DFT results

Task: estimate the ωB97M-V//ωB97X-D3(BJ) result for the gas-phase dissociation TiF4(NCMe)⁺ (rearranged) → TiF3(NCMe)⁺ + F (NCMe: acetonitrile) (remark: not checked against measurements).
Answer: ΔE_diss(0 K) 1.25 eV

Q: What does harmonic transition-state theory on optB88-vdW//rev-vdW-DF2 give for AlCl3F* → AlCl3* + F* on Al/Ir-terminated IrAl(110) (remark: the same calculation in rev-vdW-DF2 missed its lab check on barriers; a lower path, on which other bonds change too, may exist; only an estimate, as no saddle converged)?
A: The decadic logarithm of the forward rate coefficient in s⁻¹ at 200 °C is 2.1, the decadic logarithm of the forward rate coefficient in s⁻¹ at 300 °C is 4.0, the decadic logarithm of the forward rate coefficient in s⁻¹ at 400 °C is 5.3 and the log10 of the backward rate constant in site⁻¹ s⁻¹ at 300 °C and unit coverages is 5.7.